Simulation summary

wurtzite ZnO in P63mc, #186, complex formed by zinc-site indium and a zinc vacancy (In_Zn–V_Zn), lowest-energy configuration for each charge state
functional: DD-r²SCAN
remark: not checked against measurements
Ω_rel at q = 0: 6.4 Å^3
biaxial strain coefficient of the formation energy, (001) plane, tensile strain positive, charge state q = 0: -151 meV/%
strain sensitivity of the defect formation energy under [100] uniaxial tensile stress, signed minimum over orientations (q = 0): -44 meV/%
strain sensitivity of the defect formation energy under [100] uniaxial tensile stress, signed maximum over orientations (q = 0): -37 meV/%

zincblende ZnS with 4.17% Cd cation substitution, unstressed, disorder represented by a single Zn46Cd2S48 quasirandom cell
functional: DFT-LDA
remark: not checked against measurements
a lattice parameter: 5.316 angstrom

the third intermediate in the aqueous cleavage of the Si-Si bond of SiH2(NH2)-SiH3 (a cluster model of silicon-rich nitride) by HF, 3 further explicit waters, etchant at 1 mol/L, associative path; at this point: with the bond broken and a new group on the center
functional: B3LYP-D4/C-PCM
distance between the central Si and the leaving Si: 5.813 angstrom

individual Bi atom on the (100) surface of Cu
functional: r²SCAN+rVV10
d_min(adatom–Cu) at the saddle point of the lowest-energy hopping path: 2.50 angstrom
adatom z coordinate at the saddle point of the easiest hop, with the clean surface's topmost atom at z = 0: 2.03 angstrom
QTAIM (Bader) charge at the saddle point of the lowest-barrier hop: 0.09 e
Hirshfeld spin moment (absolute value) of the diffusing adatom at the top of the lowest hopping barrier: 0.00 μB